Simulation summary

MFM capacitor at V = 0 (film: Pca21 HfO2 (111), both electrodes: Ru (0001)), 6 cation planes thick, hcp Ru strained to fit the film, abrupt single-domain model, polarization counted from cubic fluorite, with 1/2 O added for each outermost cation at its top interface, polarized toward the top interface, at the interface that the polarization points toward; r2SCAN+rVV10 (remark: not checked against measurements); number of contacts from film O to electrode Ru, normalized by interface area: 15.6 per nm²; minimum d(O–Ru) across the interface (film O, electrode Ru): 1.95 angstrom; average O–Ru contact length (O in the film, Ru in the electrode): 2.14 angstrom; number of contacts from film Hf to electrode Ru, normalized by interface area: 29.0 per nm²; minimum d(Hf–Ru) across the interface (film Hf, electrode Ru): 3.00 angstrom; average Hf–Ru contact length (Hf in the film, Ru in the electrode): 3.52 angstrom
a shorted capacitor of polar (Pca21) Hf0.5Zr0.5O2 (001) between RuAl(110) electrodes, 8 cation planes thick, ordered alloy, CsCl-type RuAl strained to fit the film, abrupt single-domain model, polarization counted from cubic fluorite, with 1/2 H added for each outermost cation at its top interface, polarized away from the top interface, at the interface that the polarization points away from; r2SCAN+rVV10 (remark: not checked against measurements); number of contacts from film O to electrode Ru, normalized by interface area: 11.4 per nm²; minimum d(O–Ru) across the interface (film O, electrode Ru): 2.14 angstrom; average O–Ru contact length (O in the film, Ru in the electrode): 2.25 angstrom; number of contacts from film Zr to electrode Ru, normalized by interface area: 6.3 per nm²; minimum d(Zr–Ru) across the interface (film Zr, electrode Ru): 2.71 angstrom; average Zr–Ru contact length (Zr in the film, Ru in the electrode): 3.25 angstrom